rhombohedral Cd₃In [R-3m]; PBE; lattice constant a: 3.349 Å; length of lattice vector c: 29.81 Å; mass per unit volume: 7.777 g/cm³; average nearest-neighbor distance: 3.118 Å; smallest interatomic separation: 3.087 Å
hexagonal Ga₃Nb₂Zr₃ [P6₃/mcm]; r2SCAN+rVV10; DOS within ~0.4 eV of E_F: 0.568 states/eV per atom
orthorhombic VW₂ [Fmmm]; PBEsol; DOS within ~0.2 eV of E_F: 0.545 states/eV per atom; Fermi-surface average of v_F: 6.390 10⁵ m/s
rock-salt AlN, C_N, 12.5% C doping; PBE (remark: doubtful); net spin magnetic moment per cell: 0.163 μ_B; largest atomic spin magnetic moment: 0.046 μ_B
NaBiSe2 [R3m], (11-20) surface, 9.8 Å film; HSE06@PBE; calculated minimum vertical band gap: 2.085 eV
monoclinic AsGa₃PSb [Cm]; PET-MAD-S 1.6 (machine-learned potential); arithmetic mean of the Voigt and Reuss shear moduli: 39.20 GPa; Hill-averaged Young's modulus: 97.10 GPa; Poisson's ratio (Voigt–Reuss–Hill average): 0.238; empirically estimated Vickers hardness: 5.920 GPa; speed of sound (longitudinal, polycrystalline): 4.733 km/s; v_t (polycrystal): 2.774 km/s
hexagonal ordered W₀.₅Mo₀.₅C [P-6m2], (11-20) surface plane, thickness t = 5.8 Å; BLYP; vacuum work function: 3.89 eV
MnP-type GePd, (001) surface plane, thickness t = 9.3 Å; PBEsol; average nearest-neighbor distance: 2.484 Å; vertical distance between the film's topmost and bottommost nuclei: 8.209 Å; smallest interatomic separation: 2.471 Å
CrSi2-type Ge₂Ta, (0001) surface plane, thickness t = 4.5 Å; AM05; calculated bandgap: 0.00 eV [measured: bulk Ge2Ta (C40, P6222): band gap = 0 eV (a metal, no gap)]
trigonal Ge₂SbScSe₅ [P3m1]; PET-OMat-S (machine-learned potential) (remark: doubtful: it includes the strain energy of another functional's geometry); ΔH_f: -0.62 eV atom⁻¹
In3GaSe3S [P3m1], Cd substituting for In (next to 1 In and 3 S), 8.33% Cd; PBE+D4 (remark: doubtful); net spin magnetic moment per cell: 0.218 μ_B; largest atomic spin magnetic moment: 0.043 μ_B
LaOs2Si2 [I4/mmm], (100) surface, 8.4 Å film; BLYP; DOS within ~0.2 eV of E_F: 0.854 states/eV per atom
monoclinic FLi₂MnO₂ [Cc], (010) surface plane, thickness t = 13.1 Å; PBEsol; average nearest-neighbor distance: 1.909 Å; vertical distance between the film's topmost and bottommost nuclei: 11.59 Å; smallest interatomic separation: 1.736 Å
Bi2InSbTe6 [Pm], sheet, 2 layers; PBE+D3(BJ); cleaving energy: 0.46 J/m2
monoclinic C₄MoTaV₂ [C2/m], (010) surface plane, thickness t = 4.5 Å; r²SCAN; vacuum work function: 4.32 eV
orthorhombic C₃Hf₂Zr [Immm]; PBE; average volume per atom: 12.7 A^3/atom
trigonal Mo₃Se₂Te₆W [P3m1], Fe_W, 1 out of 4; r2SCAN+rVV10 (remark: doubtful: the moment doesn't fit the electron count, so bands are partly filled on this k-mesh); net spin magnetic moment per cell: 2.222 μ_B; largest atomic spin magnetic moment: 2.957 μ_B
rock-salt SnTe [Fm-3m]; PBE; bulk modulus B_0: 41 GPa [measured: bulk modulus = 43.5 GPa (cubic, 300 K)]
rhombohedral CoCuMn₂Sb₂ [R3m], neutral V_Mn (4-fold site), cell size N_atoms = 24; PBE; mean radial shift ⟨Δr⟩ of the defect's first neighbours (negative if inward): 0.000 Å; maximum host-atom displacement Δr_max: 0.108 Å
chalcopyrite AgGaS2 [I-42d], (110) surface, 6.0 Å film; r²SCAN; ionization potential: 6.19 eV
tetragonal NTaV [P4/nmm], neutral Nᵢ, vs. pure elements, 24 atoms/cell; r²SCAN; formation energy E_f: -0.98 eV
Ga2AlP3 [P3m1], (11-20) surface, 7.7 Å film; LDA; CBM depth below vacuum: 4.52 eV
AuCd, (11-20) slab, thickness: approx. 8 Å; PBE+D4; calculated bandgap: 0.00 eV
monoclinic S₆Sn₂Zr [C2/m]; PBE+D3(BJ); harmonic mean of the directional hole effective masses: 0.515 m_0